When gamma-Ge3N4 is calculated with PBEsol, the atomic volume is 10.0 Å³/atom.
We ran PBE+D3(BJ) on Sn3VS8 (P2/m) (uniaxial [010] strain of -1.6%) and found that its atomic volume is 20.9 Å³/atom.
We ran PBE+D3(BJ) on MoTiSe4 (P-6m2) (+1.5% [0001] uniaxial strain, lateral dimensions fixed) and found that its average DOS within approximately ±0.2 eV of the Fermi level is 0.219 states/eV per atom, its E(ε) − E(0) is 0.674 meV atom⁻¹ and its axial stress under uniaxial loading (tensile positive) is 0.736 GPa.
We ran PBE on AlCuNi (F-43m) (in the unit cell of PtCuAl) and found that its lowest Γ-point phonon frequency excluding acoustic modes (imaginary reported as negative) is 134.9 cm-1.
We ran HSE06@PBE on a sheet of GeSb2Se4 (remark: doubtful) and found that its EA is 5.37 eV.
When a free-standing 2D crystal of MnI2 is calculated with HSE06, the maximum local spin moment is 4.644 μ_B.
We ran PBE on MnS (Cmc21) and found that its distance from S to its farthest first-shell neighbor is 2.383 angstrom.
When Rh2Y (Fd-3m) is calculated with LDA (remark: doubtful: the k-mesh, or the interpolation on it, may be too coarse), the average DOS within approximately ±0.2 eV of the Fermi level is 0.556 states/eV per atom.
We ran MS2 on ordered Ba0.5Sr0.5MnO3 (P-6m2) (alternating spin-up and spin-down (0001) planes) (remark: doubtful: it includes the strain energy of another functional's geometry) and found that its E − E_FM (FM-initialized reference) is -193.4 meV per Mn atom.
When SnWSe4 (P-6m2) ((0001) in-plane biaxial strain of -1.2%) is calculated with rev-vdW-DF2, the out-of-plane strain ε_⊥ for the (0001) orientation is 1.038 %.
We ran optB86b-vdW on Ta3Ba2NaO10 (P4/mmm) and found that its calculated E_g is 2.12 eV.
When ordered Mg0.5Cd0.5S (R-3m) is calculated with LDA (remark: doubtful), the hole eff. mass (directional harmonic avg.) is 0.725 m_0.